Simulation summary

r²SCAN shifted to the HSE06 gap run on Cr4Se3S3 in R3 finished: calculated absorption edge offset above Eg = 0.00 eV, optical absorption edge at 10 μm⁻¹ (direct transitions only) = 1.47 eV, direct-transition absorption coefficient α(589 nm) = 22 per μm, maximum theoretical PV efficiency for a 0.5-micrometer-thick absorber (direct absorption only) = 32.7 %